Computed values

Crystal & Space group & Case & Functional & DOS near EF (about ±0.4 eV) [states/eV per atom] \\
\hline
MnAl12 & Im-3 & at 20 GPa & OFR2 & 0.232 \\
Pt2S3Te & Pm & - & r2SCAN+D3(BJ) & 0.153 \\